Q: What does revPBE give for cubic AgAu<sub>2</sub>In (space group F-43m, no. 216)?
A: The density of electronic states g(E) within roughly 0.2 eV on either side of the Fermi level is 0.269 states/eV per atom and the mean Fermi speed is 13.24 10⁵ m/s.

Q: What does DFT (PBEsol) give for Cu6TaVSe8 (space group P-4m2)?
A: The calculated direct band gap is 1.097 eV.

Q: What does DFT (LDA) give for hexagonal HfCl<sub>3</sub> (space group P6<sub>3</sub>/mcm, no. 193) (remark: doubtful: it includes the strain energy of another functional's geometry)?
A: The relative total energy (P-31m phase taken as zero) is -26.48 meV atom⁻¹.

Q: What does PET-OMAD-S (machine-learned potential) give for Hf2MoN3 (space group P-3m1) (remark: without LO-TO splitting)?
A: The maximum zone-center phonon frequency (no LO-TO splitting) is 585 cm-1.

Q: What does PW91 give for trigonal CoAuCu (space group P3m1, no. 156) (at a pressure of 7.5 GPa)?
A: The density of electronic states g(E) within roughly 0.2 eV on either side of the Fermi level is 0.859 states/eV per atom and the largest local magnetic moment (spin contribution) is 1.742 μB.

Task: estimate the DFT (r2SCAN) result for a sheet of WSSe (remark: doubtful: it includes the strain energy of another functional's geometry).
Answer: E<sub>f</sub> -0.7 eV atom⁻¹

Task: estimate the rVV10 result for a 2D sheet of Pt<sub>2</sub>ZrTiS<sub>8</sub>.
Answer: valence band maximum below the vacuum level 6.1 eV

Q: What does DFT (PBEsol) give for LiMgHBr2 (space group P2/m)?
A: The cell volume per atom is 20 Å³ per atom.

Task: estimate the DFT (PBE) result for VCo2Pb (space group Fm-3m).
Answer: lowest zone-center optical phonon frequency (negative if imaginary) 168.2 cm-1

Task: estimate the DFT (PBE) result for tetragonal CdSc<sub>2</sub>Te<sub>4</sub> (space group I-4, no. 82).
Answer: cell volume per atom 38 Å³ per atom

Task: estimate the DFT (PBEsol) result for monoclinic LiVO3 (space group C2/c) (+3% uniaxial strain along [001]).
Answer: strain-induced change in total energy 2.583 meV atom⁻¹ and σ<sub>uniaxial</sub> (tensile > 0) 2.568 GPa

Q: What does DFT (PBEsol) give for rhombohedral Zn<sub>2</sub>SnGeO<sub>6</sub> (space group R3, no. 146) (uniaxial [0001] strain of -1.5%)?
A: The strain-induced change in total energy is 1.731 meV atom⁻¹ and the σ<sub>uniaxial</sub> (tensile > 0) is -3.247 GPa.

Task: estimate the DFT (LDA) result for hexagonal Zr<sub>12</sub>MnCoTe<sub>4</sub> (space group P-62m, no. 189).
Answer: cell volume per atom 20 Å³ per atom

Task: estimate the r2SCAN+rVV10 result for HCoO2 (space group Pmn21) (on the lattice of HFeO2).
Answer: calculated band-gap energy 0.7 eV

Task: estimate the RPBE+D3 result for rhombohedral CuInAsCl (space group R3m, no. 160) (remark: doubtful).
Answer: density of electronic states g(E) within roughly 0.2 eV on either side of the Fermi level 0.471 states/eV per atom

Task: estimate the rev-vdW-DF2 result for rhombohedral GeGa<sub>2</sub>Te<sub>4</sub> (space group R-3m, no. 166).
Answer: a 4.092 Å, c-axis lattice parameter 39.38 Å, density 6.301 g/cm3 and mean nearest-neighbor separation 2.815 Å